Within HSE06 hybrid DFT, fluorine substituting for oxygen in amorphous InGaZnO4 (mean across 4 sites, local environment of the replaced O: 2 × Ga + 1 × Zn) (remark: a learned potential made the glass; not checked against measurements; some sites trap no further electrons; some of its traps are shallow in r2SCAN, and may ionise in a larger cell) is found to have a (+/-) charge transition level below the CBM of -0.67 eV.